formula	symmetry	theory	remark	formation energy [eV/atom]
W2O2I7Br	P1	DFT-r2SCAN	doubtful: it includes the strain energy of another functional's geometry	-0.8
CaCuF4	P21/c	SevenNet-l3i5 (machine-learned potential)	-	-2.7
Mg2NiAg	P4/mmm	DFT-PBEsol	-	-0.2
ZnTaPt2	Pmm2	DFT (LDA)	doubtful: it includes the strain energy of another functional's geometry	-0.5